First-principles data

We ran WC on orthorhombic Al3YLu2O9 in Cmmm and found that its computed bandgap is 2.9 eV.

When trigonal Cd2BaP2 in P-3m1 (+1.6% biaxial strain parallel to (0001), zero out-of-plane strain) is calculated with DFT (PBE) (remark: doubtful), the orientationally averaged electronic relative permittivity εr,∞ is 13.50 and the n_avg (long-wavelength limit, mean over directions) is 3.674.

When ilmenite-type SnMgO3 (biaxial ε∥ = -0.5%, (0001) plane) is calculated with WC, the volume per atom is 12 A^3/atom.

When cubic AgZr3 in Pm-3m (biaxial ε∥ = -1.5%, (001) plane) is calculated with AM05, the lowest q = 0 optical phonon frequency ν_opt (minus sign if imaginary) is 116.3 cm-1.